formula, system, theory, remark, "Fermi contact coupling of 69Ga at the atom carrying the most spin, charge state +4 [MHz]"
substitutional C on an O site with added H near the amorphous HfO2/amorphous InGaZnO4 interface, 6.7 Å into the amorphous InGaZnO4 from interface 1, HSE06, one site in one model; the passivant doesn't stay bonded at the defect; its depth differs with its charge; this method missed its lab check, 2376.5